Computed values

BaGa₂SiZn (I4̄m2, #119) by DFT-PBEsol -> energy of formation -0.4 eV/atom
CaO₂Zn (P4̄m2, #115) by DFT-PBEsol -> hole mass (harmonic mean over directions) 3.168 m_e
Br₅CuFr₂ (P4/mmm, #123) by DFT-PBEsol -> density of states within about 0.2 eV of the Fermi level 0.540 states/eV per atom, shear modulus (Hill average) 6.98 GPa, Young's modulus (Hill average) 17.45 GPa, elastic constant C11 19.05 GPa, elastic constant C12 4.36 GPa, elastic constant C13 8.76 GPa
AlGaPSb (Pmm2, #25), biaxial ε∥ = +1%, (010) plane by SCAN0 -> calculated smallest direct gap 1.698 eV
K2NiF4-type F₄MgRb₂, ε_[100] = +3%, uniaxial by HSE06+BSE -> binding energy of the lowest direct exciton 1.560 eV, energy of the lowest bright exciton 6.979 eV, refractive index at 589 nm with excitons 1.501
AgInRh₂ (P4/mmm, #123) by DFT-PBEsol -> calculated band gap 0.0 eV
C₂CdN₄Sr (Cmcm, #63) by DFT-PBEsol -> energy of formation -0.4 eV/atom
Bi2Sb2S2Te3Se (Cm) by rVV10 -> volume 31 Å³/atom
Fe₂V (I4/mmm, #139) by DFT-r2SCAN (remark: doubtful) -> lowest optical phonon at the zone centre (negative if imaginary) 232.9 cm⁻¹
Cu₄W (I4/mmm, #139) by LAK (remark: doubtful) -> density of states within about 0.2 eV of the Fermi level 0.423 states/eV per atom
BaN₄Sn₂Sr (I4̄, #82) by DFT-r2SCAN -> calculated band gap 1.7 eV
AlCaGePd (R3m, #160) by DFT-PBEsol -> energy of formation -0.6 eV/atom